zinc-blende InAs in F-43m, C on In's site, charge +1 by r2SCAN + T-matrix (remark: not checked against measurements; the defect's scattering is probably a little low; a charged defect's resonance can depend on the cell's size; the host's gap nearly or wholly closes in this functional) => lowest resonant phonon-scattering frequency (sharp or broad, from the scattering phase shifts) 2.6 THz